When the reaction Ni(iPr-dad)2* → Ni(CH3CH(CH3)NCHCNCH(CH3)CH3)(iPr-dad)* + H* on Si-terminated NiSi2(111) (iPr-dad: 1,4-diisopropyl-1,4-diazabutadiene) is calculated with harmonic transition-state theory on RPBE//rev-vdW-DF2 (remark: the reactant is unbound in this method, so this means little), the log10 of the rate constant of the forward reaction in s⁻¹ at 200 °C is 1.2, the log10 of the rate constant of the forward reaction in s⁻¹ at 300 °C is 3.2 and the log10 of the rate constant of the forward reaction in s⁻¹ at 400 °C is 4.7.
When [MoO₃(C₂H₄NO₂)(H₂O)]- in aqueous media (distorted octahedral, singlet, ligand bound by 1 amine N and 1 carboxyl O; ligand, in any protonation state: glycinate) is calculated with ωB97M-V/SMD//B3LYP-D4 with no outer waters, the WBI(Mo–O_carboxyl) is 0.32, the Mo–N(amine) Wiberg bond index is 0.26, the lowest Mo–oxo Wiberg bond index is 1.48, the largest Wiberg index of the Mo–oxido bonds is 1.55 and the Wiberg index of the molybdenum–water bond is 0.14.